{"compound": "CsAcHgSe3", "space_group": "Cmcm, #63", "method": "r²SCAN+rVV10", "formation energy per atom [eV atom⁻¹]": -1.51}
{"compound": "PuZn2P2", "space_group": "P-3m1, #164", "method": "r²SCAN", "formation energy per atom [eV atom⁻¹]": -0.78}
{"compound": "ScTa2Ir9", "space_group": "P4/mmm, #123", "method": "r²SCAN", "formation energy per atom [eV atom⁻¹]": -0.74}
{"compound": "La2ZrAg", "space_group": "P4/mmm, #123", "method": "r²SCAN", "formation energy per atom [eV atom⁻¹]": 0.00}
{"compound": "Ag3CrTi3S8", "space_group": "R-3m", "method": "r²SCAN", "formation energy per atom [eV atom⁻¹]": -1.02}
{"compound": "Fr2VAs2", "space_group": "Ibam, #72", "method": "r²SCAN+rVV10", "formation energy per atom [eV atom⁻¹]": -0.62}
{"compound": "RbNaScF5", "space_group": "C2/c, #15", "method": "r²SCAN", "formation energy per atom [eV atom⁻¹]": -3.65}
{"compound": "PdAu8Al2", "space_group": "C2/m, #12", "method": "r²SCAN", "formation energy per atom [eV atom⁻¹]": -0.20}
{"compound": "AgGa2", "space_group": "P-3m1, #164", "method": "r²SCAN", "formation energy per atom [eV atom⁻¹]": 0.05}
{"compound": "Rb4HfO4", "space_group": "P-1, #2", "method": "r²SCAN", "formation energy per atom [eV atom⁻¹]": -2.22}
{"compound": "Cs3PuBr6", "space_group": "P21/c, #14", "method": "r²SCAN+U", "formation energy per atom [eV atom⁻¹]": -2.06}
{"compound": "ScMn6Al6", "space_group": "Imm2, #44", "method": "r²SCAN", "formation energy per atom [eV atom⁻¹]": -0.29}